When gaseous AlMe2(iBu) (name: isobutyldimethylaluminium) is calculated with PBE0-D3(BJ)//ωB97X-D3(BJ), the vertical ionization energy is 8.84 eV and the adiabatic ionization energy is 8.02 eV.

We ran r2SCAN-D4//ωB97X-D3(BJ) on gaseous TaCl3(OH) (name: trichloro(hydroxo)tantalum) (remark: not checked against measurements) and found that its vertical ionization energy is 7.35 eV, its adiabatic ionization energy is 6.61 eV, its vertical electron affinity is 0.78 eV, its adiabatic electron affinity is 1.46 eV and its anion vertical detachment energy is 2.33 eV.